| Crystal | Case | Theory | Remark | Result |
|---|---|---|---|---|
| C2H6 adsorbed on amorphous Si3N4 with 4.3 NH2 and 4.3 NH per nm² | coverage 0.86 per nm², intact | r²SCAN+rVV10 | one small patch, and a learned potential made the glass; the surface is metastable, as it has a lower form | net QTAIM charge of the adsorbate -0.01 e; adsorbate-induced shift of the vacuum level 0.06 eV |
| C2H6/H/Si0.5Ge0.5(100)-(2×1) with 1 ML H, i.e. one H per surface dimer atom | coverage 0.82 per nm², intact | r²SCAN+rVV10 | one random arrangement of the alloy | net QTAIM charge of the adsorbate -0.02 e; adsorbate-induced shift of the vacuum level -0.05 eV |
| Sc(acac)2 adsorbed on Al/Sc-terminated Al3Sc(111) | acac: acetylacetonate | rev-vdW-DF2 | - | net atoms-in-molecules (AIM) charge of the adsorbate -2.46 e; ΔWF on adsorption, 2.03 nm² per adsorbate -0.50 eV; maximum harmonic vibrational wavenumber of the adsorbate 3058 cm⁻¹ |
| Ir(CH3C(O)CHC(CH2)O)(acac)2 adsorbed on Si-terminated IrSi(011) (axes b < a < c) | acac: acetylacetonate | rev-vdW-DF2 | - | net atoms-in-molecules (AIM) charge of the adsorbate -2.95 e; ΔWF on adsorption, 1.57 nm² per adsorbate -1.09 eV; maximum harmonic vibrational wavenumber of the adsorbate 3102 cm⁻¹ |